Calculated properties

r²SCAN+rVV10//rev-vdW-DF2 gives CHNH<sub>2</sub>/NiAl(100) (Al-terminated) (remark: the same calculation in rev-vdW-DF2 missed its lab check) a formation energy w.r.t. CH<sub>4</sub>(g) + NH<sub>3</sub>(g) + H<sub>2</sub>(g) of 0.34 eV.
r²SCAN+rVV10 predicts that the etch step (*O)3SiF + HCl(g) → (*O)2SiClF + *OH (HCl breaking the Si-O back bond) on low-cristobalite SiO<sub>2</sub>(101) with 4.9 NH<sub>2</sub> per square nanometre (cell area 1.63 nm²) (remark: the surface is metastable, as it has a lower form; so low a frequency is only rough) has a transition-state imaginary frequency ν‡ (lower limit) of 56 cm-1.
HSE06 gives Ce on the Al site in magnesium aluminium oxide spinel (space group Fd-3m) a r<sub>min</sub>(Ce–O), charge state q = +1 of 2.17 Å, a magnitude of the Ce displacement from its lattice site for defect charge +1 of 0.00 Å, a r<sub>min</sub>(Ce–O), charge state q = 0 of 2.26 Å, a magnitude of the Ce displacement from its lattice site for defect charge 0 of 0.01 Å, a r<sub>min</sub>(Ce–O), charge state q = -1 of 2.28 Å and a magnitude of the Ce displacement from its lattice site for defect charge -1 of 0.05 Å.
PBEsol on rescaled r²SCAN geometries predicts that B trapped at a vacancy of C in VC (space group Fm-3m) (B next to 6 V, including the vacancy's formation, B taken from B2H6 with release of H2, removed C referred to the pure element) (remark: not checked against measurements; run without spin, though r2SCAN would give the crystal moments) has a solution energy without ZPE correction of 0.23 eV and a solution energy E<sub>sol</sub> with r²SCAN ZPE of -0.09 eV.
ωB97M-V/C-PCM//B3LYP-D4 predicts that the aqueous cleavage of the Si-O bond of Si(CH3)2-O in the ring Si(CH3)2O(SiH2O) (a cluster model of a low-k organosilicate) by acid hydrolysis with H3O⁺ (3 extra explicit H2O, [etchant] = 1 M, associative pathway) (remark: this method missed its lab check; the change with temperature is unreliable; probably too high, as the hydronium must stay beside the bond) has a log₁₀(k<sub>TST</sub>/s⁻¹) per bond (80 °C, [etchant] = 1 M) of 3.7 and a log₁₀(k<sub>TST</sub>/s⁻¹) per bond (160 °C, [etchant] = 1 M) of 3.7.
r2SCAN gives an O atom (bonded to 1 In and 2 Ga; 2.55 Å from the defect) at interstitial H (charge +1; as a hydroxyl; nearest metals Ga at 2.2 Å, Ga at 2.4 Å, Ga at 2.7 Å, Ga at 2.7 Å and Ga at 2.8 Å) in amorphous In-Ga oxide (In:Ga = 1:2) (remark: such values missed their lab check; a learned potential made the glass; includes a lasting rearrangement of the glass) a NQCC C_Q for ¹⁷O of 5.25 MHz and an EFG asymmetry parameter η of 0.54.
PBEsol on r²SCAN geometries gives vacancy-mediated migration of Ta in RuTi (space group Pm-3m) (replacing titanium, with a titanium-site vacancy as its partner) (remark: not checked against measurements) an impurity–vacancy binding energy (positive if attractive) of 0.16 eV.
ωB97X-D3(BJ) gives the activated complex in the gas-phase protolytic reaction between Hf(OH)<sub>3</sub>I and H<sub>2</sub>O that yields Hf(OH)<sub>4</sub> and HI (singlet-state reaction) an incipient H–I bond distance of 1.71 Å and a MBO of the forming H–I bond of 0.78.
r²SCAN+rVV10 predicts that the etch step (*Si)(*SiH)2Si• + IF5(g) → (*Si)(*SiH)2SiF + IF4(g) (the dangling bond taking F from IF5) on Si(110), with one H on each top Si atom (1.25 nm² cell) (remark: this method missed its lab check on barriers; semilocal DFT tends to lower or remove radicals' barriers) has an energy barrier from the adsorbed reactants to the transition state of 0.32 eV and an E(TS) − E(separated reactants) of -0.11 eV.
HSE06 gives a near-interfacial V_Ge center in a HfO<sub>2</sub>-on-Ge(001) stack (0.5 Å into the Ge from interface 1, the upper (001) face of Ge against HfO2, at a site bonded to 2 Ge + 2 O) (remark: one site in one model; one charge is only metastable; includes a wider rearrangement of the stack; not converged with the cell's size; this method missed its lab check) a (-1/-2) charge transition level above the Ge VBM of 1.45 eV, an E<sub>c</sub> − E(-1/-2), Ge of -0.78 eV, a thermodynamic transition level ε(-1/-2) relative to the valence band maximum of amorphous HfO<sub>2</sub> of 3.33 eV, a CTL (-1/-2) depth below the a-HfO<sub>2</sub> CBM of 2.22 eV, a (-1/-4) charge transition level above the Ge VBM of 1.11 eV and an E<sub>c</sub> − E(-1/-4), Ge of -0.44 eV.
PBE0-D3(BJ)//ωB97X-D3(BJ) predicts that an intermediate of the gas-phase ligand exchange Rh(hfac)(CO)2 + Si2H6 → RhH(CO)2 + CF3C(O)CHC(CF3)OSiH2SiH3 (singlet, whose only reacting bonds are the old Rh-O and the new Rh-H; hfac: hexafluoroacetylacetonate) (remark: not checked against measurements) has a ΔH(298 K) relative to separated reactants of -11.3 kJ mol⁻¹.
r²SCAN+rVV10 gives a surface Hf atom (bonded to 6 O, and to N of the adsorbate; 1.1 Å below the adsorbate-free surface's top heavy atom) beside intact adsorbed aniline on hydroxylated monoclinic HfO2(001), with 7.6 bridging OH per nm² (coverage 0.95 per nm²) a Hf-O bond length (min) of 2.01 Å, a longest Hf–O bond length of 2.23 Å and a length of the Hf-N bond to the adsorbed species of 2.43 Å.